Calculated properties

2H-aluminium nitride, defect pair of a Zr-on-Al substitution and an O-on-N substitution (Zr(Al)–O(N)), charge 0, spin 1, about Cs symmetry, nucleus: Al with 4 N at 1.84 to 1.90 Å, 3.26 Å from the atom with the most spin, mean of 2 alike by hybrid DFT (HSE06) (remark: the ground state is unsure; the isotropic part lacks core polarization) => aluminum-27 A-tensor principal value closest to zero 12.0 MHz, ²⁷Al principal hyperfine constant Aii (middle in magnitude) 12.6 MHz, principal ²⁷Al hyperfine coupling of largest magnitude 14.9 MHz